{"compound": "CsBiTa₂O₇", "space_group": "Amm2", "method": "DD-r²SCANH with spin-orbit coupling", "bandgap difference (lowest direct − fundamental, DD-r2SCANH) [eV]": 0.17}
{"compound": "LiBaTaSe₄", "space_group": "I4̄", "method": "DD-r²SCANH with spin-orbit coupling", "bandgap difference (lowest direct − fundamental, DD-r2SCANH) [eV]": 0.00}